First-principles data

At the HSE06 hybrid DFT level, BaLaNO [R3m] shows a theoretical direct band gap of 1.947 eV.

At the PBE0+SOC level, CdIn4P4Se [R3m] (+1.2% shear strain between [1-100] and [11-20]) shows a theoretical direct band gap of 1.797 eV, an E(ε) − E(0) of 0.417 meV/atom and a shear stress of 0.425 GPa.

According to r2SCAN meta-GGA, Na2BaSrP2 [P-4m2] has an enthalpy of formation of -0.95 eV/atom.

According to r2SCAN meta-GGA, ordered GaAs0.5Sb0.5 [P3m1] has an a-axis lattice constant of 4.165 angstrom, a cell parameter along the c axis of 13.73 angstrom, a mass per unit volume of 5.409 g/cm^3, an average nearest-neighbor distance ⟨d_NN⟩ of 2.523 angstrom, a minimum first-shell distance around Sb of 2.594 angstrom and a distance from Sb to its farthest first-shell neighbor of 2.666 angstrom.

According to optB88-vdW, La2Cu2GeSi [P4mm] (using the La2Ru2GeSi cell parameters) has a density of states within about 0.2 eV of the Fermi energy of 0.562 states/eV per atom.

At the PET-MAD-S 1.6+D3(BJ) (machine-learned potential) level, 3R-MoSe2 shows a mean atomic volume of 20.6 A^3/atom.

At the SevenNet-l3i5 (machine-learned potential) level, ordered Mg0.4Cd0.6Se [R-3m] shows a mean atomic volume of 22.7 A^3/atom.

According to PET-OMat-S (machine-learned potential), Y2BiO2 [I4/mmm] (+4.5% uniaxial strain along [100]) has a mean atomic volume of 21.1 A^3/atom.

At the r2SCAN meta-GGA level, B3AlP3Sb [Cm] (remark: without LO-TO splitting) shows a highest optical phonon frequency at Γ of 738 cm-1.

At the HSE06 hybrid DFT level, VWP2 [P-3m1] shows a density of states within about 0.4 eV of the Fermi energy of 0.324 states/eV per atom.

According to DFT (PBEsol), Cu3Sn [I4/mmm] has a ρ_0λ within the basal plane of 8.966 10⁻¹⁶ Ω m² and a ρλ product along [001] of 9.567 10⁻¹⁶ Ω m².

According to HSE06 hybrid DFT, NaLiAu2F8 [C2/m] (+3.6% biaxial (001) strain at constant perpendicular cell length) has a theoretical bandgap energy of 4.57 eV.